First-principles data

1. α-cristobalite SiO2(101) with 4.9 single silanols per nm², band of the antisymmetric deformation of CH3 bonded to N (4 modes per cell) at the reacting site after the step O-H* + SiMe2(NMe2)2 → O-SiMe2(NMe2)* + HNMe2, 1.6 nm² cell: DFT-PBEsol (remark: such values missed their lab check in r2SCAN+rVV10; the product may have lower forms) harmonic vibrational frequency (intensity-weighted average) 1430 cm-1